First-principles data

RPBE//r2SCAN+rVV10 predicts that the etch step (*O)SiF3 + H2(g) → *OH + SiHF3(g) (H2 breaking the last Si-O back bond; once the site has reacted with 2 HF) on amorphous SiO2 with 4.1 OH per nm² (at the Si that starts bonded to F at 1.56, F at 1.57, F at 1.57 and O at 1.60 Å, whose 1.60 Å bond breaks, 1.45 nm² cell) (remark: r2SCAN+rVV10 missed its lab check on barriers; one patch of a glass that a learned potential made; one site of one small amorphous model; the surface is metastable, as it has a lower form) has an activation barrier relative to the adsorbed reactants of 2.42 eV, a transition-state energy minus the sum of the isolated reactant energies of 2.44 eV and a reverse activation barrier with respect to the adsorbed final state of 1.69 eV.
RPBE//r2SCAN+rVV10 predicts that the reaction Cl* + H* → HCl(g) (recombinative desorption) at the two atoms of one dimer (Si-Cl and Si-H) on otherwise clean Si(001)-2×1, strained by +3.0% in its plane (2.51 nm² cell) (remark: r2SCAN+rVV10 missed its lab check on barriers; a bare dimer is flat rather than buckled in some state; no saddle was found; on this stretched face a flat dimer may be lower) has a forward activation energy of 2.49 eV.